Calculations on V_O + 2 H near the a-La2O3/a-SiO2 interface (1.8 Å into the amorphous La2O3 from interface 1) with HISS (remark: one site in one model; a metastable level in HSE06; the passivant doesn't stay bonded at the defect; the defect moves or rebonds away from this site; includes a wider rearrangement of the stack; an unsure charge correction; its depth differs with its charge; the same calculation in HSE06 missed its lab check) yield a defect level (+4/+3) above E_V of a-La2O3 of 4.63 eV.